Calculated properties

bare Co(0001) surface, reaction HfCp(NMe2)3 → C11H22HfN3* + H* (by C-H scission; HfCp(NMe2)3 = (cyclopentadienyl)tris(dimethylamido)hafnium), 0.84 nm² periodic slab, gas held at 10 Pa by transition-state theory on rev-vdW-DF2//r2SCAN+rVV10 (remark: this method missed its lab check on sticking probabilities; crowded by its periodic images) → Arrhenius Ea of the reaction from the adsorbed state at 250 °C 0.51 eV, log10[k(250 °C)/s⁻¹] for the adsorbed precursor state reacting 12.4, log10 of the backward rate constant (s⁻¹) at 250 °C 8.5, decadic logarithm of the reaction probability per incident molecule at 250 °C 0.0
gaseous GeH2Cl, name: chlorogermyl radical by ωB97X-D3(BJ) → stockholder (Hirshfeld) charge on Ge 0.26 e, Hirshfeld atomic charge of each H -0.04 e, stockholder (Hirshfeld) charge on Cl -0.17 e, Hirshfeld Nα − Nβ for the Ge atom 0.75, Hirshfeld Nα − Nβ for each H atom 0.07, Hirshfeld Nα − Nβ for the Cl atom 0.11
amorphous HfO2 with 6.7 OH per nm², O atom (bonded to H and C; donating an H bond to O) of intact adsorbed acetylacetone (enol), coverage 0.84 per nm² by r2SCAN on r2SCAN+rVV10 geometries (remark: one small patch, and a learned potential made the glass) → Bader charge on O in the ground state -1.23 e, final-state Bader charge of O, including the core-hole charge -0.79 e, increase in the adsorbate's Bader electron population with the core hole (an overestimate of the charge transfer) 0.11
Si-site Ru at the symmetric tilt grain boundary with (112) boundary plane and [1-10] tilt axis in C11b MoSi2, solute concentration at the boundary of 1 atom/0.82 nm² by DFT-r2SCAN (remark: not checked against measurements; the solute relaxes over 1 Å off that site) → lowest segregation energy, referenced to a substitutional site in bulk MoSi2 (negative values favour segregation) -2.69 eV
gas-phase protolysis Pt(MeCp)(CH3)3 + H2O2 → Pt(MeCp)(CH3)2(OOH) + CH4 by PBE0-D3(BJ)//ωB97X-D3(BJ) (remark: the same calculation in ωB97M-V missed its lab check on transition metals' reaction enthalpies) → ΔH_rxn at 298 K -4.6 kJ mol⁻¹
atomic Cl adsorbed on α-cristobalite SiO2(101) with 4.9 OCH3 per nm², coverage 0.61 per nm², reacted: CH3Cl (with CH3 from the surface, unbound) by ωB97M-V//r2SCAN+rVV10 (remark: not checked against measurements; other products may be lower) → reactive chemisorption energy, gas-phase reference (negative = exothermic) -0.68 eV
Zn and W co-doped wurtzite AlN (25% and 8.33% of cation sites, respectively), cell and ions relaxed to zero stress, one Al32Zn12W4N48 SQS cell, single ferroelectric domain by r2SCAN+rVV10 (remark: the gap is narrow, which makes responses unsure) → clamped-ion e33 -0.65 C/m2, e33 (internal-strain contribution) 1.99 C/m2, elastic constant C33 without internal-strain relaxation 446 GPa
elementary step Al(C2H5)2Cl* + * → Al(C2H5)2* + Cl* on Al3Ti(110) with Al termination by harmonic transition-state theory on optB88-vdW//rev-vdW-DF2 (remark: the same calculation in rev-vdW-DF2 missed its lab check on barriers; only an estimate, as no saddle converged) → log10 of the forward rate constant in s⁻¹ at 200 °C 11.9, log10 of the forward rate constant in s⁻¹ at 300 °C 12.0, log10 of the forward rate constant in s⁻¹ at 400 °C 12.1, base-10 logarithm of the per-site reverse rate constant in s⁻¹ at 300 °C and unit coverages 11.9, log10 of the reactive sticking probability at 300 °C 0.0